First-principles data

α-cristobalite SiO₂(101) slab bearing 4.9 single silanols (≡Si-OH) per square nanometer of surface, band of the Si-O stretch of OH bonded to Si (mixed with the motion of the slab's own bonds; bend of OH bonded to Si; the lower in wavenumber of 2 such; one mode per cell) at the reacting site after the step O-HfI3* + H2S → O-HfI2(SH)* + HI (earlier: HfI4 binds at O-H and loses I as HI), 1.6 nm² cell by rev-vdW-DF2 (remark: such values missed their lab check in r2SCAN+rVV10; the product may have lower forms) => harmonic vibrational frequency 918 cm^-1